Calculated properties

Q: What does r²SCAN+rVV10 give for HgIn2Se4 (space group I-42m)?
A: The net magnetization is 0.0 Bohr magnetons per atom.

Q: What does DFT-r2SCAN give for BaPt4Sn6P6 (space group R-3)?
A: The net magnetization is 0.0 Bohr magnetons per atom.

Task: estimate the r²SCAN+U result for Cs5AgNi2Al2O10 (space group Fmm2) (remark: the magnetic order is undecided).
Answer: net magnetization 0.1 Bohr magnetons per atom

Task: estimate the DFT-r2SCAN result for Li3Zr2NbIrPt2Ga3 (space group Imm2).
Answer: net magnetization 0.0 Bohr magnetons per atom

Task: estimate the DFT-r2SCAN result for Ta2WTc (space group Fm-3m).
Answer: net magnetization 0.0 Bohr magnetons per atom

Q: What does r²SCAN+rVV10 give for La4BiSe3 (space group Pm-3m)?
A: The net magnetization is 0.0 Bohr magnetons per atom.

Task: estimate the r²SCAN+rVV10 result for Sr2AuSb (space group Fm-3m).
Answer: net magnetization 0.0 Bohr magnetons per atom

Task: estimate the DFT-r2SCAN result for TlInGaPb3 (space group P4/nmm).
Answer: net magnetization 0.0 Bohr magnetons per atom